When Ag2PbInF8 in P-1 is calculated with DFT-r2SCAN, the nearest-neighbour In–F distance is 2.10 angstrom, the nearest-neighbour Ag–F distance is 2.20 angstrom and the nearest-neighbour Pb–F distance is 2.48 angstrom.

When NiFe$_3$Ti$_4$ in Pmmm is calculated with DFT-r2SCAN, the nearest-neighbour Ti–Fe distance is 2.54 angstrom and the nearest-neighbour Ti–Ni distance is 2.59 angstrom.

When Ca$_4$As$_2$Te in Fd$\bar{3}$m is calculated with r2SCAN+rVV10, the nearest-neighbour Ca–As distance is 2.92 angstrom and the nearest-neighbour Ca–Te distance is 3.08 angstrom.

We ran r2SCAN+rVV10 on PuCu$_2$Cl$_8$ in P$\bar{1}$ and found that its nearest-neighbour Cu–Cl distance is 2.25 angstrom and its nearest-neighbour Pu–Cl distance is 2.55 angstrom.

When C$_{12}$H$_{12}$BrP in C2/m is calculated with r2SCAN+rVV10, the nearest-neighbour C–H distance is 1.08 angstrom, the first-neighbor distance r(C–C) is 1.39 angstrom, the nearest-neighbour H–P distance is 1.41 angstrom and the nearest-neighbour H–Br distance is 2.50 angstrom.

We ran DFT-r2SCAN on Y3Au7Sn3 in P63/m and found that its nearest-neighbour Au–Sn distance is 2.77 angstrom and its nearest-neighbour Y–Au distance is 2.95 angstrom.

We ran r2SCAN+rVV10 on CaPd2Bi3 in Pmc21 and found that its nearest-neighbour Pd–Bi distance is 2.79 angstrom and its nearest-neighbour Ca–Pd distance is 2.98 angstrom.

We ran DFT-r2SCAN on AlGa$_2$ in P4/mmm and found that its first-neighbor distance r(Ga–Ga) is 2.53 angstrom and its nearest-neighbour Ga–Al distance is 2.76 angstrom.

When In$_2$Ag$_5$Ba in Immm is calculated with DFT-r2SCAN, the first-neighbor distance r(Ag–Ag) is 2.77 angstrom, the nearest-neighbour Ag–In distance is 2.79 angstrom and the nearest-neighbour Ba–Ag distance is 3.58 angstrom.

We ran r2SCAN+rVV10 on Tl3InNp2Se6 in C2/m and found that its nearest-neighbour In–Se distance is 2.79 angstrom, its nearest-neighbour Np–Se distance is 2.93 angstrom and its nearest-neighbour Tl–Se distance is 3.28 angstrom.

We ran DFT-r2SCAN on Sn$_2$Pt$_4$SrBa in P$\bar{6}$m2 and found that its nearest-neighbour Pt–Sn distance is 2.70 angstrom, its nearest-neighbour Sr–Pt distance is 3.15 angstrom and its nearest-neighbour Ba–Pt distance is 3.34 angstrom.

We ran r2SCAN+rVV10 on BiMgCa$_2$Sb in Cmc2$_1$ and found that its nearest-neighbour Mg–Bi distance is 2.84 angstrom, its nearest-neighbour Mg–Sb distance is 2.89 angstrom and its nearest-neighbour Ca–Bi distance is 3.20 angstrom.

We ran DFT-r2SCAN on Cu$_2$YSr$_2$TlO$_7$ in Pmm2 and found that its nearest-neighbour Cu–O distance is 1.91 angstrom, its nearest-neighbour Tl–O distance is 2.10 angstrom, its nearest-neighbour Y–O distance is 2.39 angstrom and its nearest-neighbour Sr–O distance is 2.51 angstrom.

When AlInAu$_3$Ca in C2/c is calculated with DFT-r2SCAN, the nearest-neighbour Au–Al distance is 2.55 angstrom, the nearest-neighbour Au–In distance is 2.76 angstrom and the nearest-neighbour Ca–Au distance is 3.06 angstrom.

When MnZr$_5$As$_3$ in P6$_3$/mcm is calculated with DFT-r2SCAN, the nearest-neighbour Zr–Mn distance is 2.67 angstrom, the nearest-neighbour Zr–As distance is 2.81 angstrom and the first-neighbor distance r(Zr–Zr) is 2.81 angstrom.

When RbMnPuCl6 in P-31c is calculated with r2SCAN+U, the nearest-neighbour Mn–Cl distance is 2.56 angstrom, the nearest-neighbour Pu–Cl distance is 2.74 angstrom and the nearest-neighbour Rb–Cl distance is 3.30 angstrom.

When UNa$_4$S$_5$ in I4/m is calculated with DFT-r2SCAN, the nearest-neighbour U–S distance is 2.51 angstrom and the nearest-neighbour Na–S distance is 2.78 angstrom.

We ran r2SCAN+U on Mn$_6$La$_4$O$_{19}$ in I23 and found that its nearest-neighbour Mn–O distance is 1.88 angstrom and its nearest-neighbour La–O distance is 2.50 angstrom.

When Co$_2$Fe$_3$CrP$_6$O$_{24}$ in R3 is calculated with r2SCAN+U, the nearest-neighbour P–O distance is 1.50 angstrom, the nearest-neighbour Cr–O distance is 1.84 angstrom, the nearest-neighbour Fe–O distance is 1.91 angstrom and the nearest-neighbour Co–O distance is 2.11 angstrom.

We ran r2SCAN+rVV10 on C2H4AgN3S2 in P21/c and found that its nearest-neighbour N–H distance is 1.01 angstrom, its nearest-neighbour C–N distance is 1.17 angstrom, its nearest-neighbour C–S distance is 1.65 angstrom and its nearest-neighbour Ag–S distance is 2.47 angstrom.

We ran DFT-r2SCAN on CoHf$_2$B$_2$ in P4/mbm and found that its first-neighbor distance r(B–B) is 1.77 angstrom, its nearest-neighbour Hf–B distance is 2.47 angstrom and its nearest-neighbour Co–B distance is 2.50 angstrom.

We ran DFT-r2SCAN on Ga$_3$Ni$_2$Mg$_2$ in C2/m and found that its nearest-neighbour Ni–Ga distance is 2.37 angstrom and its nearest-neighbour Mg–Ni distance is 2.59 angstrom.

We ran DFT-r2SCAN on Pt$_3$Rh in Cmmm and found that its first-neighbor distance r(Pt–Pt) is 2.76 angstrom and its first-neighbor distance r(Rh–Rh) is 2.76 angstrom.

We ran DFT-r2SCAN on Ni2Cu3Ga in Cmcm and found that its first-neighbor distance r(Cu–Cu) is 2.47 angstrom and its nearest-neighbour Ni–Ga distance is 2.47 angstrom.

We ran DFT-r2SCAN on PbGeB$_2$O$_6$ in R$\bar{3}$ and found that its nearest-neighbour B–O distance is 1.38 angstrom, its nearest-neighbour Ge–O distance is 1.89 angstrom and its nearest-neighbour Pb–O distance is 2.57 angstrom.

When Al$_3$Ir$_2$Y$_2$ in C2/m is calculated with DFT-r2SCAN, the nearest-neighbour Ir–Al distance is 2.54 angstrom and the nearest-neighbour Y–Ir distance is 2.95 angstrom.

We ran r2SCAN+rVV10 on BiCaKCl$_6$ in P$\bar{3}$1c and found that its nearest-neighbour Bi–Cl distance is 2.72 angstrom, its nearest-neighbour Ca–Cl distance is 2.73 angstrom and its nearest-neighbour K–Cl distance is 3.10 angstrom.

When Ca$_3$Sr$_2$Si$_4$ in P2$_1$/c is calculated with DFT-r2SCAN, the first-neighbor distance r(Si–Si) is 2.37 angstrom, the nearest-neighbour Ca–Si distance is 3.04 angstrom and the nearest-neighbour Sr–Si distance is 3.24 angstrom.

When Pd4SnSb3 in Imm2 is calculated with DFT-r2SCAN, the nearest-neighbour Pd–Sb distance is 2.73 angstrom and the nearest-neighbour Pd–Sn distance is 2.76 angstrom.

When In$_2$SrBaGe$_2$ in P$\bar{3}$m1 is calculated with DFT-r2SCAN, the nearest-neighbour In–Ge distance is 2.70 angstrom, the nearest-neighbour Sr–Ge distance is 3.32 angstrom and the nearest-neighbour Ba–In distance is 3.54 angstrom.

We ran DFT-r2SCAN on L12 Co$_3$Nb and found that its nearest-neighbour Nb–Co distance is 2.56 angstrom.

We ran r2SCAN+rVV10 on C$_5$H$_9$N$_2$NaO$_6$ in P$\bar{1}$ and found that its nearest-neighbour Na–O distance is 2.29 angstrom.